DFT results

| Compound | Symmetry | Case | Functional | Remark | Dilatation ΔV/V [%] |
|---|---|---|---|---|---|
| GePb4Si7 | P3m1 | at 8 GPa | r²SCAN | - | -11.23 |
| BiGe3ScTe6 | R3m | at 4 GPa | r2SCAN+rVV10 | - | -9.059 |
| S7SnY4 | P-3m1 | at 0.5 GPa | r2SCAN+rVV10 | - | -1.387 |
| AlO8RbSe2 | P-3m1 | at 12 GPa | r²SCAN | - | -19.43 |
| reidite (zirconium(IV) silicate) | I4_1/a | at 4 GPa | HSE | - | -1.548 |
| Hg4PbS5 | I4/mmm | at 1 GPa | r²SCAN | - | -1.428 |
| Al3CoCu8Ti4 | P4/mmm | at 16 GPa | r²SCAN | - | -8.847 |
| Co4CrGa3 | P4/mmm | at 8 GPa | GGA-PBEsol | - | -3.458 |
| AlCu2GaY | I4mm | at 20 GPa | GGA-PBEsol | - | -13.54 |
| Mg2ScPd9 | R-3m | at 4 GPa | r²SCAN | - | -2.615 |
| Cs6OSe2 | P-3m1 | at 1.5 GPa | HSE | - | -7.678 |
| Al2LaLuO6 | P4/mmm | at 6 GPa | HSE | - | -2.530 |
| Al4As3GaN2 | I-4m2 | at 3 GPa | r²SCAN | - | -2.695 |
| FH7Lu8O8 | R3m | at 5 GPa | HSE | - | -3.602 |
| Co2MoPt | I4/mmm | at 5 GPa | GGA-PBEsol | - | -1.815 |
| CaLaNi8Sr2 | R3m | at 8 GPa | r²SCAN | - | -7.032 |
| Co3PtCu | R3m | at 5 GPa | r²SCAN | - | -2.302 |
| niobium(IV) sulfide | P-6m2 | at 2 GPa | r2SCAN+D3(BJ) | - | -4.416 |
| Ag2O4PbSn | P-6m2 | at 12 GPa | r²SCAN | - | -9.571 |
| N3NbTaV | P3m1 | at 3 GPa | r²SCAN | - | -0.908 |
| Bi2Ca2SeSr2 | I4/mmm | at 1 GPa | r²SCAN | - | -2.635 |
| Te4V5 | I4/m | at 3 GPa | r²SCAN | doubtful | -5.359 |
| S4SiZr | I4_1/amd | at 2 GPa | HSE | - | -2.210 |
| BaIrPb | P4/nmm | at 4 GPa | r²SCAN | - | -8.242 |